With HSE06 (partly with r2SCAN force constants) + T-matrix and Boltzmann transport, we obtain for Al-site C (C(Al)) in alpha-alumina (#167) (charge state -1, free-carrier scattering neglected, defect concentration 1 × 10²⁰ cm⁻³) (remark: the same calculation in r2SCAN missed its lab check on dopants that give free carriers; the defect's scattering is probably a little low) an avg. phonon-defect relaxation rate 1/τ_def (f = 2 THz) of 1.0 ns⁻¹, an avg. phonon-defect relaxation rate 1/τ_def (f = 3 THz) of 5.6 ns⁻¹, an avg. phonon-defect relaxation rate 1/τ_def (f = 4 THz) of 22 ns⁻¹, an avg. phonon-defect relaxation rate 1/τ_def (f = 6 THz) of 200 ns⁻¹, an avg. phonon-defect relaxation rate 1/τ_def (f = 8 THz) of 170 ns⁻¹ and an avg. phonon-defect relaxation rate 1/τ_def (f = 12 THz) of 200 ns⁻¹.
With HSE06 (partly with r2SCAN force constants) + T-matrix and Boltzmann transport, we obtain for the Ni interstitial (Ni(i)) in alpha-gallium oxide (defect conc. 1E20/cm3, q = +2, 2 unpaired e⁻, excl. free-carrier scattering) (remark: the same calculation in r2SCAN missed its lab check on dopants that give free carriers; the defect's scattering is probably a little low; leaves out scattering by the defect's spin or reorientation) an avg. phonon-defect relaxation rate 1/τ_def (f = 1.5 THz) of 5.2 ns⁻¹, an avg. phonon-defect relaxation rate 1/τ_def (f = 2 THz) of 18 ns⁻¹, an avg. phonon-defect relaxation rate 1/τ_def (f = 3 THz) of 140 ns⁻¹, an avg. phonon-defect relaxation rate 1/τ_def (f = 4 THz) of 150 ns⁻¹, an avg. phonon-defect relaxation rate 1/τ_def (f = 6 THz) of 140 ns⁻¹ and an avg. phonon-defect relaxation rate 1/τ_def (f = 8 THz) of 170 ns⁻¹.
With PBEsol (partly with r2SCAN force constants) + T-matrix and Boltzmann transport, we obtain for interstitial Ti in zinc-blende BP (F-43m) (charge +1, 3 unpaired electrons, no free-carrier scattering, 1e20 defects/cm³) (remark: the same calculation in r2SCAN missed its lab check on dopants that give free carriers; leaves out scattering by the defect's spin or reorientation) an avg. phonon-defect relaxation rate 1/τ_def (f = 1.5 THz) of 0.13 ns⁻¹, an avg. phonon-defect relaxation rate 1/τ_def (f = 2 THz) of 0.43 ns⁻¹, an avg. phonon-defect relaxation rate 1/τ_def (f = 3 THz) of 2.4 ns⁻¹, an avg. phonon-defect relaxation rate 1/τ_def (f = 4 THz) of 8.7 ns⁻¹, an avg. phonon-defect relaxation rate 1/τ_def (f = 6 THz) of 70 ns⁻¹ and an avg. phonon-defect relaxation rate 1/τ_def (f = 8 THz) of 180 ns⁻¹.
Calculations on Mg-site Pd (Pd(Mg)) in MgO (magnesium oxide) (defect conc. 1E20/cm³, zero charge, 2 unpaired e⁻) with r2SCAN + T-matrix and Boltzmann transport (remark: this method missed its lab check; leaves out scattering by the defect's spin or reorientation) yield an avg. phonon-defect relaxation rate 1/τ_def (f = 2 THz) of 1.4 ns⁻¹, an avg. phonon-defect relaxation rate 1/τ_def (f = 3 THz) of 10 ns⁻¹, an avg. phonon-defect relaxation rate 1/τ_def (f = 4 THz) of 81 ns⁻¹, an avg. phonon-defect relaxation rate 1/τ_def (f = 6 THz) of 130 ns⁻¹, an avg. phonon-defect relaxation rate 1/τ_def (f = 8 THz) of 49 ns⁻¹ and an avg. phonon-defect relaxation rate 1/τ_def (f = 12 THz) of 110 ns⁻¹.
Calculations on Zn-site Sb (Sb(Zn)) in rhombohedral ZnInGaO4 (indium gallium zinc oxide) (#160) (modeled as ordered, spin-1/2 defects of charge +2 at 1 × 10²⁶ m⁻³, scattering by free carriers omitted) with PBEsol (partly with r2SCAN force constants) + T-matrix and Boltzmann transport (remark: the same calculation in r2SCAN missed its lab check on dopants that give free carriers; the defect's scattering is probably a little low; leaves out scattering by the defect's spin or reorientation; the real, disordered material conducts heat much less well) yield an avg. phonon-defect relaxation rate 1/τ_def (f = 0.5 THz) of 0.10 ns⁻¹, an avg. phonon-defect relaxation rate 1/τ_def (f = 1 THz) of 2.3 ns⁻¹, an avg. phonon-defect relaxation rate 1/τ_def (f = 1.5 THz) of 27 ns⁻¹, an avg. phonon-defect relaxation rate 1/τ_def (f = 2 THz) of 130 ns⁻¹, an avg. phonon-defect relaxation rate 1/τ_def (f = 3 THz) of 77 ns⁻¹ and an avg. phonon-defect relaxation rate 1/τ_def (f = 4 THz) of 70 ns⁻¹.
Calculations on Hf-site Mg (Mg(Hf)) in monoclinic hafnium oxide (net charge +1, 1 unpaired e⁻, 1E20 defects/cc, free-carrier scattering omitted) with r2SCAN + T-matrix and Boltzmann transport (remark: this method missed its lab check on dopants that give free carriers; the defect's scattering is probably a little low; leaves out scattering by the defect's spin or reorientation; the host's anharmonic force constants fit less well than usual; rough, as a distortion around the defect is nearly unstable) yield an avg. phonon-defect relaxation rate 1/τ_def (f = 1.5 THz) of 30 ns⁻¹, an avg. phonon-defect relaxation rate 1/τ_def (f = 2 THz) of 130 ns⁻¹, an avg. phonon-defect relaxation rate 1/τ_def (f = 3 THz) of 89 ns⁻¹, an avg. phonon-defect relaxation rate 1/τ_def (f = 4 THz) of 120 ns⁻¹, an avg. phonon-defect relaxation rate 1/τ_def (f = 6 THz) of 140 ns⁻¹ and an avg. phonon-defect relaxation rate 1/τ_def (f = 8 THz) of 150 ns⁻¹.
Calculations on the Pt interstitial (Pt(i)) in GaAs (gallium arsenide) (neutral, defect concentration 1 × 10²⁰ cm⁻³) with HSE06 (partly with r2SCAN force constants) + T-matrix and Boltzmann transport (remark: the same calculation in r2SCAN missed its lab check; rough, as an atom is too loosely held to be harmonic) yield an avg. phonon-defect relaxation rate 1/τ_def (f = 0.5 THz) of 0.49 ns⁻¹, an avg. phonon-defect relaxation rate 1/τ_def (f = 1 THz) of 27 ns⁻¹, an avg. phonon-defect relaxation rate 1/τ_def (f = 1.5 THz) of 38 ns⁻¹, an avg. phonon-defect relaxation rate 1/τ_def (f = 2 THz) of 66 ns⁻¹, an avg. phonon-defect relaxation rate 1/τ_def (f = 3 THz) of 94 ns⁻¹ and an avg. phonon-defect relaxation rate 1/τ_def (f = 4 THz) of 57 ns⁻¹.
With r2SCAN + T-matrix and Boltzmann transport, we obtain for Zn-site Al (Al(Zn)) in ZnTe (zinc telluride) (charge state +1, free-carrier scattering neglected, defect concentration 1 × 10²⁰ cm⁻³) (remark: this method missed its lab check on dopants that give free carriers; the defect's scattering is probably a little low) an avg. phonon-defect relaxation rate 1/τ_def (f = 0.5 THz) of 0.022 ns⁻¹, an avg. phonon-defect relaxation rate 1/τ_def (f = 1 THz) of 0.52 ns⁻¹, an avg. phonon-defect relaxation rate 1/τ_def (f = 1.5 THz) of 7.0 ns⁻¹ and an avg. phonon-defect relaxation rate 1/τ_def (f = 2 THz) of 29 ns⁻¹.